DFT results

Crystal, Case, Functional, Remark, Thermochemical threshold E_th(0 K) [eV]
ion-pair production in the gas phase (e + SnCl3(NCO) → SnCl2(NCO)⁺ + Cl⁻ + e), -, PBE0-D3(BJ)//ωB97X-D3(BJ), not checked against measurements, 8.63
the gas-phase dissociative electron attachment e⁻ + MnO(OH)2 → MnO(OH)⁻ + OH, -, PBE0-D3(BJ)//ωB97X-D3(BJ), not checked against measurements; the double hybrid and the other functionals disagree, 1.24
H⁻ production by DEA to gas-phase RuHCl with RuCl as the neutral fragment, -, B2GP-PLYP-D3(BJ)//ωB97X-D3(BJ), not checked against measurements; a ground state's spin is unsure, 1.79
gas-phase dissociative electron attachment e⁻ + Hacnac → CH3NHC(CH3)CHCO⁻ + CH3, parent molecule: 4-methylamino-3-penten-2-one, ωB97M-V//ωB97X-D3(BJ), not checked against measurements; a ground state's spin is unsure, 3.60